triclinic AgGaCl$_3$Br in P1 (+1% uniaxial strain along [100]) was studied in HSE06, where its average volume per atom equals 33.7 Å³ per atom.

hexagonal Sc$_2$SbBi in P6$_3$/mmc was studied in vdW-DF3-opt1, where its average volume per atom equals 25.6 Å³ per atom.